{"compound": "Ti₃TaFe₂", "space_group": "P4/mmm, No. 123", "method": "r2SCAN", "ρλ along the worst axis [×10⁻¹⁶ Ω m²]": 18.5, "current spin polarisation P [%]": 6}
{"compound": "Ba₅Ag₂Sn", "space_group": "I4/mcm, No. 140", "method": "r2SCAN", "remark": "metallic, and in good metals electrons carry most of the heat", "B/G": 2.32, "longitudinal wave speed c_L [km/s]": 2.48, "transverse sound velocity [km/s]": 1.30, "average acoustic velocity [km/s]": 1.45, "Debye temperature [K]": 125, "κ_L,min [W/mK]": 0.24}
{"compound": "SrPt₂Si", "space_group": "P6₂22, No. 180", "method": "r2SCAN", "main component V_zz of the EFG tensor at Sr [×10²¹ V/m²]": 5.48, "quadrupole asymmetry parameter for strontium": 0.69, "Sr quadrupolar coupling magnitude [MHz]": 40.4, "frequency of the uppermost Sr NQR line [MHz]": 6.47, "main component V_zz of the EFG tensor at Si [×10²¹ V/m²]": -4.14, "quadrupole asymmetry parameter for silicon": 0.55}
{"compound": "RbCo(SeO₄)₂", "space_group": "P1̄, No. 2", "method": "r²SCAN+U", "main component V_zz of the EFG tensor at Rb [×10²¹ V/m²]": 4.63, "quadrupole asymmetry parameter for rubidium": 0.00, "Rb quadrupolar coupling magnitude [MHz]": 15.0, "frequency of the uppermost Rb NQR line [MHz]": 7.48, "main component V_zz of the EFG tensor at Co [×10²¹ V/m²]": 21.4, "quadrupole asymmetry parameter for cobalt": 0.05}
{"compound": "Pb₂BrF₃", "space_group": "C2/m, No. 12", "method": "r2SCAN", "number of electrons in occupied 6s states per Pb atom": 1.9, "DOS-weighted average of E − E_VBM over occupied Pb 6s states [eV]": -5.07, "number of electrons in occupied 6p states per Pb atom": 0.8, "DOS-weighted average of E − E_VBM over occupied Pb 6p states [eV]": -3.00, "number of electrons in occupied 4p states per Br atom": 5.5, "DOS-weighted average of E − E_VBM over occupied Br 4p states [eV]": -0.65}
{"compound": "Cd(HSO₄)₂", "space_group": "P2₁/c, No. 14", "method": "r²SCAN+rVV10 shifted to the HSE06 gap", "direct-transition absorption onset at α = 1 × 10⁴ cm⁻¹ [eV]": 7.23, "calculated absorption onset energy minus bandgap [eV]": 0.77, "direct-transition absorption onset at α = 10 × 10⁴ cm⁻¹ [eV]": 7.80, "α at 589 nm (direct transitions only) [per μm]": 0.00, "limiting efficiency of a 0.5-micrometre-thick solar cell based on the direct absorption spectrum [%]": 0.0}
{"compound": "Y3ZnAl2", "space_group": "P4/mmm", "method": "r2SCAN", "shear modulus of elasticity [GPa]": 42.6, "modulus of elasticity [GPa]": 105, "transverse contraction ratio": 0.23, "ρ [g/cm3]": 4.61, "bulk modulus [GPa]": 66.1, "elastic anisotropy (universal index)": 1.7}
{"compound": "SrPdBr₅", "space_group": "C2/c, No. 15", "method": "r²SCAN+rVV10", "shortest Pd–Br bond length [Å]": 2.46, "shortest Sr–Br bond length [Å]": 3.05}
{"compound": "RuRh₂Ga₃", "space_group": "P3̄m1, No. 164", "method": "r2SCAN", "N_4d(E_F) of Ru in states/(eV·Ru atom)": 0.43, "N_4d(E_F) of Rh in states/(eV·Rh atom)": 0.21, "N_4s(E_F) of Ga in states/(eV·Ga atom)": 0.029, "N_4p(E_F) of Ga in states/(eV·Ga atom)": 0.075}
{"compound": "Fe₅Ir", "space_group": "Cmmm, No. 65", "method": "r2SCAN", "L*": 79, "color coordinate a*": 1, "color parameter b*": 3, "CIE 1976 a,b chroma": 4}
{"compound": "Ta₂V₃Ru", "space_group": "R3̄m, No. 166", "method": "r2SCAN", "imaginary dielectric function ε_2 (interband only) at 3 eV": 21, "imaginary dielectric function ε_2 (interband only) at 5 eV": 16}
{"compound": "Mn₂NiPt₈", "space_group": "C2/m, No. 12", "method": "r2SCAN", "magnetic moment on the nickel atom [μ_B]": 1.05}
{"compound": "SrAg3Au2", "space_group": "P6/mmm", "method": "r2SCAN", "Bader partial charge averaged over Sr sites [e]": 1.46, "Bader partial charge averaged over Ag sites [e]": -0.09, "Bader partial charge averaged over Au sites [e]": -0.60}
{"compound": "Li(O₂)₄", "space_group": "R3̄m, No. 166", "method": "r²SCAN+rVV10", "fraction of incident sunlight absorbed by an opaque specimen [%]": 73, "visible light transmittance of a 10 nm film [%]": 93, "bandwidth of hyperbolic dispersion [eV]": 0.48, "average interband contribution to Im(ε) in the 800–2500 nm range": 5.2}
{"compound": "V4GaC2Sb", "space_group": "P-6m2", "method": "r2SCAN", "unscreened free-carrier plasma energy ħω_p [eV]": 3.66, "unscreened plasma energy (minimum over polarisation directions) [eV]": 2.26, "lowest plasmon excitation energy [eV]": 17.68, "fraction of incident sunlight absorbed by an opaque specimen [%]": 42, "visible light transmittance of a 10 nm film [%]": 21, "bandwidth of hyperbolic dispersion [eV]": 0.00}
{"compound": "V6MnFe", "space_group": "P4/mmm", "method": "r2SCAN", "Bader partial charge averaged over V sites [e]": 0.37, "Bader partial charge averaged over Mn sites [e]": -1.00, "Bader partial charge averaged over Fe sites [e]": -1.23}